Calculated properties

Calculations on the reaction ZnEt2 → ZnEt* + Et* (dissociative adsorption) on bare monoclinic HfO2(-111) (simulation box cross-sectional area: 1.31 nm2) with r2SCAN+rVV10 (remark: this method missed its lab check on barriers; a higher saddle may lie on the way; a lower path may exist) yield an activation energy from the adsorbed state of 0.72 eV, an E(TS) − E(separated reactants) of -0.95 eV, an Ea,rev of 0.11 eV and an overall barrier Eb (biggest climb from any state to a downstream state in the energy diagram) of 0.72 eV.
With r2SCAN+rVV10//rev-vdW-DF2, we obtain for the reaction Cu(hfac)(cod)* + H* → Cu(cod)* + Hhfac* on Al-terminated θ-CuAl2(001) precovered with 13.7 H per nm² (1.83 nm² cell, Hhfac: hexafluoroacetylacetone (enol), cod: 1,5-cyclooctadiene, hfac: hexafluoroacetylacetonate) (remark: the same calculation in rev-vdW-DF2 missed its lab check on clean surfaces' barriers; the surface itself rearranges; the layer rearranges into a higher form than its reference, and a lower one may exist; may include a further rebuilding of the surface; the clean surface was searched harder than the layer; only an estimate, as no saddle converged; it binds differently on the clean surface; the clean surface's cell may differ in width; the clean surface's value is doubtful) a change in apparent activation energy relative to the clean surface, both measured from the gas phase of 1.49 eV.
Calculations on an O atom (bonded to 1 In and 2 Ga; 2.63 Å from the defect) at interstitial H (charge -1; as H on metal; nearest metals Zn at 1.6 Å, In at 1.9 Å, Ga at 2.5 Å, Ga at 3.0 Å and Ga at 3.4 Å) in amorphous 1:1:2 indium-gallium-zinc oxide with DFT-r2SCAN (remark: such values missed their lab check; a learned potential made the glass; usually not the lowest form at this charge; includes a lasting rearrangement of the glass) yield a ¹⁷O C_Q of 6.12 MHz and an electric field gradient asymmetry parameter of 0.12.
With r2SCAN+rVV10, we obtain for SiH2(NHtBu)2 adsorbed on GaN(0001), with NH2 on three in four of the top Ga atoms and NH3 on the rest (molecular adsorbate, areal density 0.95 nm⁻²) (remark: not checked against measurements; the slab has an unscreened polarization field) an electronic adsorption energy ΔE_ads, exothermic negative of -0.78 eV.
Calculations on the (Si_As + Zn_Ga) complex in GaAs (charge -1, spin 1/2, about C3v symmetry, nucleus: As with 1 Zn at 2.43 Å and 3 Ga at 2.43 to 2.44 Å, 4.02 Å from the atom with the most spin, mean of 3 alike) with PBEsol on HSE06 geometries yield an arsenic-75 quadrupolar coupling constant CQ of -50.0 MHz and a Voronoi atomic spin population ρ of 0.034 electrons.
With DFT-r2SCAN, we obtain for an O atom (bonded to 3 Zn; 3.97 Å from the defect) at interstitial H (charge -1; as a hydroxyl; nearest metals Zn at 2.6 Å, Zn at 2.7 Å, Zn at 2.9 Å, Ga at 3.0 Å and In at 3.2 Å) in amorphous 1:3:6 indium-gallium-zinc oxide (remark: not checked against measurements; a learned potential made the glass; it may ionize in a larger cell; metals trap two of the electrons, and in HSE06 such forms are almost never as stable as charge +1; without the cell's charged background, about 0.2 eV higher per unit of positive charge; with the core hole its sign may differ) a ΔEB(O 1s, initial state) with respect to the pristine-film O average of -0.64 eV and an initial-state contribution to the O 1s binding energy shift, referenced to the same atom with no defect present of -0.04 eV.
Calculations on the reaction Ni(iPr-dad)2* → Ni(iPr-dad)* + iPr-dad* on Al/Ni-terminated NiAl(110) precovered with 12.2 Al per nm² (1.64 nm² cell, iPr-dad: 1,4-diisopropyl-1,4-diazabutadiene) with RPBE//rev-vdW-DF2 (remark: the barrier may be too high, as the path starts above the reactants' lowest state; no saddle was found on the path; the reactant is unbound in this method, so this means little) yield a maximum energy along the proposed reaction path, relative to the adsorbed reactant of 1.87 eV.
With r2SCAN+rVV10//rev-vdW-DF2, we obtain for SiH3 on Si-terminated tetragonal WSi2(112) with 7.2 preadsorbed Si atoms/nm² (slab area 1.24 × 10⁻¹⁴ cm² per cell) (remark: the same calculation in rev-vdW-DF2 missed its lab check on clean surfaces; the surface itself rearranges; an adsorbed state may be short-lived) an E_ads − E_ads(clean surface), positive if weaker of 0.08 eV.
Calculations on (Na, F) co-substituted perovskite SrZrO3 (1 Na on Sr sites and 1 F on O sites per 8 formula units) (Pm-symmetry configuration, lowest in energy of those found, stress σ = 0, pseudocubic directions with c ≥ b ≥ a) with DFT (LDA) (remark: the same calculation in r2SCAN+rVV10 missed its lab check; the cell is polar, so this may be a frozen ferroelectric's response) yield a frequency of the a-polarised soft phonon of 84 1/cm, a polar soft-mode frequency ωSM along b of 226 1/cm, a soft-mode frequency along the c axis of 142 1/cm, a proportion of the ionic dielectric response along a arising from the soft phonon of 0.11, a ratio of the soft-mode dielectric strength to the ionic permittivity along b of 0.13 and a soft-mode fraction of the ionic dielectric constant along c of 0.11.
Calculations on an O atom (bonded to 3 Ga; 3.16 Å from the defect) at an O vacancy holding one H (charge +1; as H on metal; the missing O was bonded to 2 Ga and 2 Zn; nearest metals Ga at 1.7 Å, Ga at 2.2 Å, Zn at 2.5 Å, Zn at 2.5 Å and Zn at 2.9 Å) in a-GaZnO (Ga:Zn = 2:1) with DFT-r2SCAN (remark: not checked against measurements; a learned potential made the glass; without the cell's charged background, about 0.2 eV higher per unit of positive charge; with the core hole its sign may differ) yield a ΔEB(O 1s, initial state) with respect to the pristine-film O average of 0.17 eV and an initial-state contribution to the O 1s binding energy shift, referenced to the same atom with no defect present of 0.16 eV.
Calculations on the O atom (of those within 4 Å) whose 1s level changes most at an O vacancy (charge 0) in a-InZnO (In:Zn = 2:1) with HSE06 on r2SCAN geometries (remark: such values missed their lab check; a learned potential made the glass; some sites may ionize in a larger cell; some sites aren't minima in HSE06; some sites include a lasting rearrangement of the glass) yield a ¹⁷O C_Q magnitude (mean of 23 sites) of 3.53 MHz, a lowest absolute value of C_Q(¹⁷O) across 23 sites of 1.19 MHz, a maximum absolute nuclear quadrupole coupling constant C_Q of oxygen-17 among 23 sites of 5.98 MHz, a ¹⁷O NQCC (C_Q) magnitude scatter (1σ, N = 23 sites) of 1.60 MHz, an average of abs(C_Q) for oxygen-17 over the 7 sites where it is bound to 3 In of 5.39 MHz and a mean absolute nuclear quadrupole coupling constant C_Q of oxygen-17 across the 6 sites bonded to 3 indium and 1 zinc neighbours of 2.49 MHz.
Calculations on N on O's site next to Y on Ti's site in anatase TiO2 (I41/amd) (charge +1, spin 1/2, about Cs symmetry, nucleus: Y with 5 O at 2.12 to 2.26 Å and 1 N at 2.42 Å, part of the defect, 2.42 Å from the atom with the most spin) with DFT-HSE06 (remark: the isotropic part lacks core polarization) yield a smallest-magnitude principal value of the ⁸⁹Y hyperfine tensor of 3.21 MHz, a ⁸⁹Y principal hyperfine coupling constant (intermediate in magnitude) of 4.42 MHz and a largest-magnitude principal value of the ⁸⁹Y hyperfine tensor of 5.28 MHz.
With harmonic transition-state theory on RPBE//rev-vdW-DF2, we obtain for TaCl(ads) → Ta(ads) + Cl(ads) on TaSi2(10-12) (Si termination) with 15.7 Si nm⁻² preadsorbed (slab area 1.53 × 10⁻¹⁴ cm² per cell) (remark: an adsorbed state may be short-lived; the layer has a lower arrangement that the search missed; the surface itself rearranges; the layer rearranges into a higher form than its reference, and a lower one may exist; the layer is metastable; only an estimate, as no saddle converged) a lg(k_fwd/s⁻¹) at 200 °C of 4.5, a lg(k_fwd/s⁻¹) at 300 °C of 6.1 and a lg(k_fwd/s⁻¹) at 400 °C of 7.0.
With DFT-PBEsol, we obtain for the band of the rock of CH3 bonded to Si (mixed with the antisymmetric Si-C stretch of CH3 bonded to Si; the 2nd highest in wavenumber of 3 such; 2 modes per cell) at the reacting site after the step O-H* + SiMe3(NMe2) → O-SiMe3* + HNMe2 on hydroxylated monoclinic ZrO2(001), with 7.5 bridging OH per nm² (1.1 nm² cell) (remark: not checked against measurements; the product may have lower forms; rough, from few k-points) a total in-plane IR intensity per cell (both components added) of 120 km/mol.
Calculations on an O atom (bonded to 2 In and 2 Zn; 2.80 Å from the defect) at interstitial H (charge -1; as a hydroxyl; nearest metals In at 2.5 Å, In at 2.5 Å, Zn at 2.5 Å, In at 2.6 Å and In at 2.7 Å) in amorphous 5:1:3 indium-gallium-zinc oxide with HSE06 on r2SCAN geometries (remark: such values missed their lab check; a learned potential made the glass; it may ionize in a larger cell; metals trap two of the electrons, and in HSE06 such forms are almost never as stable as charge +1; includes a lasting rearrangement of the glass) yield a ¹⁷O C_Q of 3.00 MHz.
With DD-PBE0 on r2SCAN geometries, we obtain for the Ag interstitial defect in hydrogenated a-C with 36 at.% H (total charge +1, sample mean over the set of cells) (remark: not checked against measurements; the glass is a bond-switching model) a barrier to diffuse 10 Å from its lowest-energy site of 1.37 eV.